{"formula": "baddeleyite-type HfO2", "case": "nitrogen atom occupying an oxygen lattice site next to an aluminum atom occupying a hafnium lattice site, charge +1, spin 1/2, on the O site with 3 Hf at a mean 2.08 Å, about C1 symmetry, nucleus: Hf with 7 O at 2.03 to 2.27 Å, 4.38 Å from the atom with the most spin", "xc": "HSE06", "remark": "this charge is never the stable one; the isotropic part lacks core polarization", "hafnium-177 hyperfine interaction tensor eigenvalue closest to zero [MHz]": 3.37, "intermediate-magnitude principal value of the ¹⁷⁷Hf hyperfine tensor [MHz]": 3.46, "hafnium-177 hyperfine interaction tensor eigenvalue farthest from zero [MHz]": 4.58}